Computed values

bare Cu(111), ordered monolayer of the sulfonic acid C10H5F17O3S (R-SO3H → RSO3* + ½ H2, R = 1H,1H,2H,2H-perfluorodecyl), 2.6 molecules per nm², 1 per cell
functional: BEEF-vdW on rev-vdW-DF2 geometries
remark: this kind of calculation missed its lab check; such changes were mostly too negative
work-function modification Δϕ due to the coating: -0.12 eV